Calculated properties

When the (11-20) surface of Cd2Hg3S2Te3 in R3m (4.4 Å film) is calculated with HISS, the ionization potential is 6.00 eV.
We ran HSE12 on the In<sub>8</sub>Sn<sub>3</sub> (100) surface in C2/m, #12 (5.1 Å film) and found that its density of states N(E) averaged over approximately E<sub>F</sub> ± 0.2 eV is 0.431 states/eV per atom.
We ran HSE06 on Al substituting for Sn in La2Pt3Sn in P63/mmc (1 in 6) and found that its density of states N(E) averaged over approximately E<sub>F</sub> ± 0.4 eV is 0.535 states/eV per atom.
When the CoIr<sub>3</sub>Si<sub>2</sub> (110) surface in Pmc2<sub>1</sub>, #26 (3.5 Å film) is calculated with HSEsol, the calculated band gap is 0.00 eV.
When a two-dimensional (2D) nanosheet of Hf<sub>2</sub>S<sub>5</sub>SeSn in Cm, #8 (1 layer) is calculated with rVV10, the enthalpy of formation is -1.12 eV/atom.
When the (010) surface of CdHg4S5 in Cm (6.2 Å film) is calculated with HSEsol, the calculated band gap is 1.81 eV.
When a S-for-O substitution in anti-CdI2-type OTi<sub>2</sub> (1 in 9) is calculated with GFN1-xTB (tight binding), the density of states N(E) averaged over approximately E<sub>F</sub> ± 0.4 eV is 2.863 states/eV per atom.
When P substituting for O (site 2 of 3) in KLaTi2O6 in Imm2 (1 in 24) is calculated with WC, the calculated largest spacing between adjacent energy levels near the Fermi level is 0.677 eV and the calculated gap between the highest occupied and lowest unoccupied levels is 0.677 eV.
We ran AM05 on Zr4PtGa in P4/mcc and found that its density of states N(E) averaged over approximately E<sub>F</sub> ± 0.4 eV is 1.242 states/eV per atom.
We ran r2SCAN on a Ca-for-Fe substitution in L12 FeNi<sub>3</sub> in Pm-3m, #221 (1 in 8) (remark: doubtful: it includes the strain energy of another functional's geometry) and found that its ΔE<sub>sub</sub> is 1.78 eV.
When the GeHf<sub>2</sub>Mn<sub>3</sub> (10-10) surface in P6<sub>3</sub>/mmc, #194 (12.8 Å film) is calculated with SOGGA, the density of states N(E) averaged over approximately E<sub>F</sub> ± 0.2 eV is 1.050 states/eV per atom, the spin polarisation near the Fermi level is 24.37 % and the largest local magnetic moment (spin contribution) is 3.165 μ_B.
We ran PBEsol on a neutral O vacancy (4-fold site) in Cu<sub>2</sub>O<sub>5</sub>Ru in C2/m, #12 (32-atom cell) and found that its density of states N(E) averaged over approximately E<sub>F</sub> ± 0.4 eV is 0.607 states/eV per atom.
When In3GaTe3Se in Cm is calculated with LDA (remark: doubtful: it includes the strain energy of another functional's geometry), the enthalpy of formation is -0.26 eV/atom.
We ran PBEsol on the Cl<sub>2</sub>Cs<sub>2</sub>F<sub>4</sub>Rh (100) surface in I4/mmm, #139 (3.5 Å film) and found that its electron affinity (EA) is 5.88 eV.
When the (101) surface of RhNi4 in I4/mmm (10.0 Å film) is calculated with r2SCAN, the calculated band gap is 0.00 eV.
When GeOSe<sub>2</sub>Sr in P2<sub>1</sub>2<sub>1</sub>2<sub>1</sub>, #19 is calculated with PBEsol, the incompressibility is 22 GPa.
When InIrNb in P-62m, #189 is calculated with LDA, the density of states N(E) averaged over approximately E<sub>F</sub> ± 0.2 eV is 0.446 states/eV per atom.
When Mg4Si4SeO11 in P1 (middle pair) is calculated with HSE06 (remark: doubtful: the cells may differ in a second way, such as a distortion that only some of them made, so their differences needn't come from the stated change), the calculated largest spacing between adjacent energy levels near the Fermi level is 3.970 eV.
We ran r2SCAN on a Cd-for-Li substitution in Li<sub>2</sub>O in Fm-3m, #225 (6.25% Cd) and found that its a-axis lattice constant is 4.757 Å, its mean dopant-site bond length (CN = 4) is 2.253 Å and its ΔV<sub>atom</sub>/V<sub>atom</sub> is 12.56 %.
When Nb<sub>2</sub>O<sub>6</sub>Sc in P2<sub>1</sub>/c, #14 is calculated with SevenNet-l3i5 (machine-learned potential), the incompressibility is 186 GPa.
When Fe substituting for Ti in ZrTiTe4 in P2/m (1 in 4) is calculated with LDA (remark: doubtful: it includes the strain energy of another functional's geometry), the ΔE<sub>sub</sub> is 3.13 eV.
We ran SevenNet-0 (machine-learned potential) on Cu<sub>2</sub>GaLaSn in P4/nmm, #129 (remark: without LO-TO splitting) and found that its highest Γ-point phonon frequency is 190 cm^-1.
When a neutral Al vacancy in Ag6Al in R-3 (28-atom cell) is calculated with r2SCAN, the density of states N(E) averaged over approximately E<sub>F</sub> ± 0.4 eV is 0.278 states/eV per atom.
When ordered Y<sub>2</sub>ZnSn<sub>0.5</sub>Si<sub>0.5</sub>N<sub>4</sub> in Cm, #8 is calculated with PBEsol, the ρ is 4.955 g/cm³, the nearest-neighbor distance averaged over all atoms is 1.975 Å, the a-axis lattice constant is 10.56 Å, the lattice parameter b is 6.980 Å, the lattice constant c is 8.428 Å and the β (conventional cell) is 126.5 deg.